- orthorhombic Rb2CrF5 [Cmcm, no. 63]: r²SCAN largest atomic moment 2.35 μB, magnetisation 0.00 T, lead of parallel spins over the best other order -11 meV per magnetic atom